{"formula": "BiAs₂Sb₃Se₄Te₅", "case": "2D form", "xc": "DFT-PBE", "remark": "doubtful: it includes the strain energy of another functional's geometry", "energy of mixing from Bi3Sb3Se4Te5 and As3Sb3Se4Te5 as such sheets [meV/atom]": 5.698}